First-principles data

Task: estimate the r²SCAN result for a B₄Eu₂Rh₅(111) slab (Fmmm) (terminated by a half layer of Rh over Eu).
Answer: E_surf 1.91 J/m²

Task: estimate the r2SCAN+rVV10 result for a high-temperature GeSe₂(012) slab (terminated by Se (out of GeSe) over Ge, 2 Se (out of GeSe₃), 2 Se, Se, 2 Ge, GeSe (out of GeSe₃), Se, GeSe₂, Ge (out of GeSe) and Se).
Answer: E_surf 0.23 J/m²